1. gas-phase reaction Al(dmap)3 + H2O → Al(OH)(dmap)2 + Hdmap, dmap: 1-dimethylamino-2-propoxo: PBE0-D3(BJ) (remark: not checked against measurements) ΔrH(298 K) -3.8 kJ/mol, entropy of reaction at 298 K and 1 bar 51 J/(mol K)
2. initially bare cubic TaN(100), after replacing 2.6 N per nm² by O, reaction N(surface) + H2O(g) + 1/2 H2(g) → O(surface) + NH3(g), 0.77 nm² cell: RPBE//r²SCAN+rVV10 (remark: not checked against measurements; a rebuilt layer, which a real surface needn't reach; r2SCAN+rVV10's magnetism here may be an artefact; the starting surface has a lower form) mean energy change of the reaction on going from zero to this coverage -1.68 eV, mean ΔE_rxn from 1.3 nm⁻² up to this coverage -1.85 eV